RhZn2Al6 in P-62m by MACE-MPA-0 (machine-learned potential) => elastic tensor component C44 27.53 GPa, Poisson's ratio (Hill) 0.344, polycrystalline longitudinal elastic wave velocity vl 5.195 km s⁻¹, shear sound speed (polycrystalline) 2.530 km s⁻¹, θD from the mean sound velocity 339.2 K
ZrCu2Al in No. 194 by MACE-MPA-0 (machine-learned potential) => elastic tensor component C44 60.97 GPa, Poisson's ratio (Hill) 0.294, polycrystalline longitudinal elastic wave velocity vl 5.686 km s⁻¹, shear sound speed (polycrystalline) 3.070 km s⁻¹, θD from the mean sound velocity 408.0 K
CaLaAgGa in F-43m by PBEsol => elastic tensor component C44 33.17 GPa, Poisson's ratio (Hill) 0.302, polycrystalline longitudinal elastic wave velocity vl 3.789 km s⁻¹, shear sound speed (polycrystalline) 2.017 km s⁻¹, θD from the mean sound velocity 229.2 K
AgAlTe2 in No. 156 by PBEsol => elastic tensor component C44 10.89 GPa, Poisson's ratio (Hill) 0.368, polycrystalline longitudinal elastic wave velocity vl 3.587 km s⁻¹, shear sound speed (polycrystalline) 1.637 km s⁻¹, θD from the mean sound velocity 185.2 K
LiSr2NS in No. 123 by SevenNet-l3i5 (machine-learned potential) => elastic tensor component C44 21.86 GPa, Poisson's ratio (Hill) 0.257, polycrystalline longitudinal elastic wave velocity vl 5.043 km s⁻¹, shear sound speed (polycrystalline) 2.883 km s⁻¹, θD from the mean sound velocity 343.8 K
cubic perovskite CsMgCl3 by BLYP => elastic tensor component C44 19.55 GPa, Poisson's ratio (Hill) 0.257, polycrystalline longitudinal elastic wave velocity vl 4.015 km s⁻¹, shear sound speed (polycrystalline) 2.298 km s⁻¹, θD from the mean sound velocity 249.1 K
BaPt2Zn2 in No. 139 by SevenNet-0 (machine-learned potential) => elastic tensor component C44 27.81 GPa, Poisson's ratio (Hill) 0.389, polycrystalline longitudinal elastic wave velocity vl 3.277 km s⁻¹, shear sound speed (polycrystalline) 1.398 km s⁻¹, θD from the mean sound velocity 169.6 K
Hg4ZnS2Te3 in No. 160 by Stillinger-Weber (force field) => elastic tensor component C44 16.35 GPa, Poisson's ratio (Hill) 0.351, polycrystalline longitudinal elastic wave velocity vl 3.106 km s⁻¹, shear sound speed (polycrystalline) 1.487 km s⁻¹, θD from the mean sound velocity 162.2 K